Calculated properties

* LuBiSeS2 (space group R3m): optB86b-vdW cell volume per atom 25.5 Å³/atom
* Ce2ReIr3 (space group #194): GGA-PBE compression modulus 196 GPa
* Cs2MnPdCl6 (space group #123), transition: Néel: PBE force theorem paramagnetic Curie temperature θp (force theorem) -132 K, magnon bandwidth W (force theorem) 393 meV, force-theorem magnon velocity 30.1 km/s
* NaPrSnO4 (space group #26): r2SCAN meta-GGA ΔHf -2.47 eV atom⁻¹
* ZnHfN2 (space group #166): r2SCAN meta-GGA ΔHf -1.00 eV atom⁻¹
* CrMnFe2 (space group #164), spin-restricted: GGA-PBE compression modulus 276 GPa
* LuBiSe3 (space group P21/m): an optimally tuned hybrid with spin-orbit coupling calculated E_gap 1.37 eV
* KPbF3 (space group Cmcm): r2SCAN+rVV10 density 5.48 g/cm3, decomposition energy ΔEd (compound minus competing phases) 56 meV atom⁻¹, atomization energy per atom 4.02 eV atom⁻¹
* YCuPdO4 (space group C2/c): GGA-PBE net magnetic moment μ 0.03 μ_B/atom
* Ca2HfO4 (space group #14), gap: HSE06, wavelength: 589, thickness: 500: r2SCAN+rVV10 with independent particles and HSE06's gap, where absorption reaches 1 per μm (remark: by direct transitions alone, 0.18 eV above the indirect gap) optical absorption edge taken at α = 1 μm⁻¹ 6.20 eV
* AcF3 (space group #194): r2SCAN+rVV10 compression modulus 115 GPa
* KBeF3 (space group #4): HSE06 hybrid DFT calculated Eg (direct) 9.75 eV
* MgSbSe2Br (space group #12): rev-vdW-DF2 calculated E_gap 1.55 eV
* NiMn12Cl21F5 (space group #1): r2SCAN+U+rVV10 density 3.12 g/cm3, decomposition energy ΔEd (compound minus competing phases) 40 meV atom⁻¹
* GdAg6Ge2 (space group #139): r2SCAN meta-GGA maximum local magnetic moment 7.14 Bohr magnetons, Js 0.00 T, Fermi-level spin polarization magnitude 0.0 %, energy of the lowest non-ferromagnetic order relative to the ferromagnetic state -7 meV per magnetic atom
* ilmenite-type CdGeO3: r2SCAN meta-GGA shear modulus G 61 GPa, Young modulus 163 GPa
* 1:2 ordered perovskite Ba3MgNb2O9: GGA-PBE ΔHf -2.92 eV atom⁻¹
* GdAuAl (space group #62): r2SCAN meta-GGA (remark: the magnetic order is undecided) maximum local magnetic moment 7.13 Bohr magnetons, Js 1.35 T, Fermi-level spin polarization magnitude 23 %, energy of the lowest non-ferromagnetic order relative to the ferromagnetic state 0.0 meV per magnetic atom
* FeIn3O6 (space group #187): r2SCAN+U net magnetic moment μ 0.00 μ_B/atom
* Zn3MnO4 (space group R3m): r2SCAN+U+rVV10 cell volume per atom 12.0 Å³/atom
* C15 HfFe2, transition: Curie: PBE force theorem, mean field Curie temperature TC in the mean-field approximation (force theorem) 1359 K
* La3Te2I5 (space group P21/m): r2SCAN+D4 density 5.37 g/cm3, decomposition energy ΔEd (compound minus competing phases) 33 meV atom⁻¹
* CoPt3 (space group #221): r2SCAN meta-GGA density 18.44 g/cm3, decomposition energy ΔEd (compound minus competing phases) -10 meV atom⁻¹, atomization energy per atom 5.58 eV atom⁻¹, total DOS at the Fermi energy 0.79 per eV per atom
* KAgNi2F6 (space group Fm-3m): r2SCAN+U maximum local magnetic moment 1.73 Bohr magnetons, Js 0.00 T, energy of the lowest non-ferromagnetic order relative to the ferromagnetic state -77 meV per magnetic atom